First-principles data

Calculations on Li13W15N28 (space group P-3) with DFT (r2SCAN) yield a ΔE_f of -0.8 eV per atom.